- OH⁻-induced splitting of Si(OH)3-NHCH3 (SiCN model cluster) at its Si–N bond under aqueous conditions, plus 3 explicit H2O, etchant conc. 1 M, proceeding associatively on a path other than the lowest found: ωB97M-V/C-PCM//B3LYP-D4 (remark: this method missed its lab check; ωB97M-V's Si-N barriers are far below those from measured etch rates) Gibbs energy of activation at 25 °C taken as the largest increase from the reactants or any preceding minimum 57.3 kJ/mol